When LuInS2 (R-3m) is calculated with r2SCAN+rVV10, the enthalpy of formation is -1.58 eV/atom.
We ran Boltzmann equation in PET-MAD, on a structure that the potential relaxed and DFT didn't on MgSe (#194) (temperature: 300) and found that its Tr(κ<sub>L</sub>)/3 at 300 K (BTE, ML interatomic potential) is 5.48 W m-1 K-1, its maximum directional lattice thermal conductivity κ<sub>lat</sub> at T = 300 K (BTE with MLIP force constants) is 6.75 W m-1 K-1, its smallest eigenvalue of κ<sub>lat</sub> (ML potential, phonon BTE, T = 300 K) is 4.85 W m-1 K-1, its κ<sub>L</sub>,max/κ<sub>L</sub>,min at 300 K (MLIP, BTE) is 1.39, its MLIP-BTE average κ<sub>lat</sub> at 300 K with no isotope scattering is 5.67 W m-1 K-1 and its avg. phonon linewidth/frequency (300 K, BTE, ML potential) is 2.69 %.